Simulation summary

RPBE run on fcc Ir Σ5 (001) twist grain boundary containing Ge, Γ = 1/0.74 atoms/nm² (remark: only its sign in r2SCAN was checked against measurements) finished: Rice-Wang change in work of separation per solute atom, solute at its most stable site on either fracture surface (negative if embrittling) = -1.75 eV
r2SCAN molecular dynamics run on a-HfO2 with 6.7 OH per nm², modified by swapping OH for Cl at 1.7 per nm², recoil ejection of Cl from the surface, 1.19 nm² slab at 0 K, Cl launched at 6.859 eV along the outward normal from 2.32 Å below the top atom, 2 bonds to substrate Hf, single run (remark: a learned potential made the glass) finished: PE gain (t = 71.74 fs) = 3.84 eV
PBEsol on HSE06 geometries run on α-Al2O3 in R-3c, Hf on Al's site next to La on Al's site, charge +2, spin 1/2, about C1 symmetry, nucleus: La with 11 O at 2.13 to 3.06 Å, part of the defect, 4.13 Å from the atom with the most spin finished: spin-up minus spin-down electron count in the atom's Voronoi cell = 0.041 electrons
PBEsol on r2SCAN+rVV10 geometries run on short-circuited capacitor of tetragonal P4mm PbZr0.5Ti0.5O3(001) with Ni-terminated NiAl(001) electrodes, 17 cation planes thick, ending in PbO, ordered alloy, CsCl-type NiAl strained to fit the film, abrupt single-domain model (remark: not checked against measurements) finished: out-of-plane electric field in the film (negative when opposite to the polarization) = -2.0 MV/cm
GGA-PBEsol run on rutile TiO2 with 1 Y for Ti and 1 Cl for O in 16 formula units, lowest arrangement found, stress-free, space group Cm, the ideal rutile cell's axes a ≤ b (remark: not checked against measurements; the rutile cell can't hold a distortion that may lower it) finished: a = 4.686 Å, cell length b = 4.686 Å, unit-cell dimension c = 2.991 Å, V/Z = 32.79 Å^3, largest deviation of α, β or γ from 90° = 3.1 deg
r2SCAN molecular dynamics run on α-quartz SiO2(0001) with 9.7 geminal silanols per nm² after addition of 4.2 HCl per nm², recoil ejection of HCl from the surface, outward-normal kick to the whole HCl, not covalently bound, H 0.93 Å below the topmost atom, 1.44 nm² surface cell at 0 K (remark: not checked against measurements; may be off, as the trajectory didn't conserve energy well; the threshold for a recoil of one of its atoms alone could be quite different) finished: threshold recoil energy = 0.363 eV, threshold recoil energy as a multiple of the removal energy without relaxation = 1.09
TASK on r2SCAN geometries run on oxygen-doped AlSb (F-43m) with a dopant concentration of 2.7×10²⁰ atoms/cm³ (1.56% of the antimony replaced), neutral dopant superlattice, lattice fixed at the undoped r2SCAN+rVV10 value, 3m site, without SOC (remark: not checked against measurements) finished: doping-induced shift of the lowest level of the split valence band edge (majority spin) = -0.025 eV, weight of the valence band maximum (VBM) state in its lowest split level, majority spin = 86 %, energy of the second-lowest majority-spin VBM-derived level relative to the undoped VBM = 0.214 eV, VBM spectral weight in the second lowest of its split levels (majority spin) = 7 %
CCSD(T)//ωB97X-D3(BJ) run on reaction TiF4(C2H4)(g) → TiF3(C2H4)(g) + F(g) (remark: not checked against measurements; some of this molecule's thresholds have a large triples correction) finished: bond dissociation energy (BDE) at 0 K = 5.37 eV
HSE06 on r2SCAN geometries run on amorphous InGaZnO_x (In/Ga/Zn molar ratio 1/1/2), O atom (bonded to 2 In and 1 Zn at 1.96 to 2.07 Å), pristine, quenched model 8 (remark: such values missed their lab check; a learned potential made the glass) finished: ¹⁷O quadrupole coupling constant (C_Q) = 4.03 MHz
r2SCAN+rVV10 on rescaled rev-vdW-DF2 geometries run on inward transport of atomic boron at the silicon-terminated (112) facet of WSi2 in its tetragonal form, 1.2 B atoms/nm², from the lowest-energy site within 2.15 Å below the surface to the lowest-energy site at a depth of 2.15–4.3 Å (remark: not checked against measurements; a lower route may have been missed; the saddle leads to a state with a displaced host atom) finished: overall activation energy (no ZPE) = 1.24 eV
DD-r2SCAN run on CuAu-I ordered InGaAs2 in P-4m2, Be on Ga's site next to Si on In's site, an ordered alloy, in its lowest form at each charge (remark: not checked against measurements) finished: lowest principal value of the force dipole tensor at defect charge q = 0 (positive when it dilates the crystal) = -12.4 eV, intermediate eigenvalue of the elastic dipole tensor in charge state 0 (positive for lattice expansion) = -11.0 eV, elastic dipole tensor, max. principal value (q = 0, > 0 for expansion) = -10.9 eV
r²SCAN run on Mo3Si (trimolybdenum silicide) in Pm-3n, interstitial rhenium diffusion finished: Bader charge on Re at the saddle point = -1.11 e, μ(Re) at the transition state = 0 Bohr magnetons, defect relaxation volume in the saddle-point configuration = 27.6 Å^3, d_min(Re-Si) at the TS = 2.18 Å, d_min(Re-Mo) at the TS = 2.31 Å